First-principles data

a single Pt adatom on Rh(110) by transition-state theory on RPBE with PBEsol's prefactor (remark: the same calculation in r2SCAN+rVV10 missed its lab check on barriers) → rate per path of hopping in the second easiest direction (25 °C) 4.8e-10 s⁻¹, rate per path of hopping in the second easiest direction (100 °C) 1e-05 s⁻¹, rate per path of hopping in the second easiest direction (250 °C) 0.90 s⁻¹, rate per path of hopping in the second easiest direction (400 °C) 490 s⁻¹
amorphous phase of In-Ga-Zn-O with 1:2:1 cation stoichiometry, O atom (bonded to 1 In and 2 Ga; 3.56 Å from the defect) at interstitial H (charge -1; as a hydroxyl; nearest metals Ga at 2.3 Å, Ga at 2.4 Å, In at 2.5 Å, Ga at 2.6 Å and In at 2.9 Å) by HSE06 on r2SCAN geometries (remark: such values missed their lab check; a learned potential made the glass; metals trap two of the electrons, and in HSE06 such forms are almost never as stable as charge +1; includes a lasting rearrangement of the glass) → quadrupole coupling C_Q of ¹⁷O 6.11 MHz
the gas-phase protolysis GaFI2 + HI → GaI3 + HF by r2SCAN-D4//ωB97X-D3(BJ) (remark: the same calculation in ωB97M-V missed its lab check on activation energies) → activation enthalpy at 298 K (from separated reactants, singlet path) -23.6 kJ/mol
clean Ir(111) surface, band of the rock of CH3 bonded to C (mixed with the bend of CH bonded to two C and Ru; 2 modes per cell) at the reacting site after the step Ru(EtCp)2 → C14H17Ru* + H* (Ru(EtCp)2 dissociates at a C-H bond of an ethyl's CH3), 1.0 nm² surface cell by PBEsol (remark: not checked against measurements; the product may have lower forms) → infrared intensity (per cell, field normal to the surface) 0.1 km/mol
AlN (aluminum nitride), C-O pair (C_{N}–O_{N}), charge +1, spin 1/2, about C1 symmetry, nucleus: Al with 3 N at 1.88 to 1.90 Å and 1 C at 1.95 Å, 1.95 Å from the atom with the most spin by HSE06 → quadrupole coupling eQVzz/h of ²⁷Al 3.45 MHz, field-gradient asymmetry η 0.85, net spin on the atom (in its Voronoi cell) 0.006 electrons, net s spin on the atom (in its PAW sphere) -0.003 electrons, net p spin on the atom (in its PAW sphere) -0.002 electrons, net d spin on the atom (in its PAW sphere) 0.004 electrons
amorphous In-Zn-O with In:Zn = 1:5, Zn atom (neighbours O at 1.88, 1.93, 2.04 and 2.09 Å; nearest metal Zn at 2.81 Å), pristine structure from quench run 5 by r²SCAN (remark: not checked against measurements; a learned potential made the glass) → initial-state Zn 1s binding-energy shift (relative to its element's mean in the defect-free film) 0.29 eV
ferroelectric orthorhombic (Pca2_1) Hf0.5Zr0.5O2(111) sandwiched between short-circuited Rh(111) electrodes, 6 cation planes thick, ordered alloy, fcc Rh strained to fit the film, abrupt single-domain model, polarization counted from cubic fluorite, with 1/2 H added for each outermost cation at its top interface, polarized away from the top interface, planes counted from the interface that the polarization points away from by r2SCAN+rVV10 (remark: not checked against measurements) → density of states at the Fermi level in cation plane 1 0.034 per eV per cation, density of states at the Fermi level in cation plane 2 0.0019 per eV per cation, density of states at the Fermi level in cation plane 3 0.00012 per eV per cation, density of states at the Fermi level in cation plane 4 0.00019 per eV per cation, density of states at the Fermi level in cation plane 5 0.0038 per eV per cation, density of states at the Fermi level in cation plane 6 0.068 per eV per cation
alpha-alumina in #167, C-F pair (C_{Al}–F_{O}), charge +1, spin 1/2, about C1 symmetry, nucleus: Al with 5 O at 1.83 to 2.13 Å and 1 F at 1.85 Å, 3.17 Å from the atom with the most spin by r2SCAN on HSE06 geometries (remark: the isotropic part lacks core polarization) → isotropic ²⁷Al hyperfine coupling a 19.4 MHz, axial ²⁷Al hyperfine coupling b (A∥ = a + 2b) 1.57 MHz
diamond cubic Si in Fd-3m, S on Si's site next to interstitial Ni, in its lowest form at each charge by DD-r2SCAN → transition level above valence band (+1/0) 0.50 eV, pressure coefficient of the transition level's height above the valence band (+1/0) -18 meV/GPa, pressure coefficient of the transition level's depth below the conduction band (+1/0) 1 meV/GPa
4H-silicon carbide in #186, Al-B pair (Al_{Si}–B_{Si}), 4H, charge state -1, S = 1/2, hexagonal and quasi-cubic Si sites, approximately Cs symmetry by DD-PBE0 on HSE06 geometries → net spin on all the Al atoms 0.01 electrons, net spin on all the B atoms 0.01 electrons, net spin on all the C atoms 0.93 electrons, net spin on all the Si atoms 0.06 electrons
neutral-water cleavage of the Si-Si bond in SiF3-SiF3, a cluster model for silicon, in the aqueous phase, neat H₂O, associative path, 3 added explicit H₂O by r2SCAN-D4/SMD//B3LYP-D4 (remark: this method missed its lab check) → Gibbs energy of the third intermediate relative to the separated reactants (with the bond broken and a new group on the center, 25 °C) 17.8 kJ/mol, Gibbs energy of the product complex relative to the separated reactants (25 °C) -127.3 kJ/mol
HfO2/Ge(001) interface with a nearby oxygen vacancy, 5.7 Å into the amorphous HfO2 from interface 1, the upper (001) face of Ge against HfO2, at a site bonded to 3 Hf, Fermi level at the VBM of Ge, against O2 molecules by HSE06 (remark: one site in one model; a lower structure may be missing; not checked against measurements) → formation energy (charge +2) 1.66 eV
Nb transport along the (10-11)/[1-210] symmetric tilt grain boundary in hexagonal close-packed Ru by RPBE (remark: the same calculation in r2SCAN missed its lab check) → migration barrier of the pair of substitutional Nb and a vacancy on Ru sites (along [1-210]) 1.78 eV, migration barrier of the pair of substitutional Nb and a vacancy on Ru sites (along [10-1-2]) 2.44 eV
cubic yttrium oxide in #206, substitutional Ni on the Y site (Ni_{Y}), on Y bonded to 6 O at 2.28 Å on average, magnetization 1 μB per cell at charge +2 and 0 μB per cell at charge +1, not the lowest-energy form at charge +2 by HSE06 + one-dimensional multiphonon theory (remark: the same atoms are lower as another defect; the host also self-traps holes; such values missed their lab check badly, and real capture can be far faster) → direct multiphonon capture cross-section at 300 K (hole capture at charge +1) 7.9e-21 cm², direct multiphonon capture cross-section at 150 K (hole capture at charge +1) 3.2e-23 cm², direct multiphonon capture cross-section at 450 K (hole capture at charge +1) 1e-19 cm², direct multiphonon capture coefficient at 300 K (hole capture at charge +1) 5.4e-14 cm³/s, activation energy of the capture cross-section near 300 K (hole capture at charge +1) 0.18 eV
SiH2Cl on EtCp-precovered (1.9 nm⁻²) Ni/Si-terminated NiSi(111), supercell area of 1.54 nm² by rev-vdW-DF2 → shortest bond from adsorbate Si to surface Si 2.35 Å, Si-H bond length within the adsorbate 1.50 Å, Si-Cl bond length within the adsorbate 2.11 Å
TaCp2N adsorbed on N-terminated ε-TaN(10-11) by rev-vdW-DF2 (remark: an adsorbate's ring lies on the surface, and has nearly left its metal) → shortest bond from adsorbate Ta to surface N 1.99 Å, shortest bond from adsorbate Ta to surface Ta 2.91 Å, shortest bond from adsorbate C to surface Ta 2.33 Å, shortest bond from adsorbate H to surface Ta 2.21 Å, shortest bond from adsorbate N to surface Ta 2.05 Å, longest Ta-C bond length within the adsorbate 2.55 Å